Task: estimate the r2SCAN+D4 result for C$_{11}$H$_{7}$N (P2$_{1}$) (+0.75% equibiaxial strain in (001)).
Answer: reciprocal of the direction-averaged inverse hole effective mass 2.961 m₀, strain energy E$_{s}$ 0.070 meV/atom and half-trace of the in-plane stress tensor (compression negative) 0.129 GPa